formula & case & functional & remark & solute segregation energy to the energetically preferred site from a substitutional site in bulk CuAl$_{2}$ (negative if bound) [eV] \\
\hline
Ni substituting for Al at the (101)[010] symmetric tilt grain boundary in θ-CuAl2 & one solute atom per 0.92 nm² & PBEsol & not checked against measurements; a lower structure of the clean boundary exists & -0.87 \\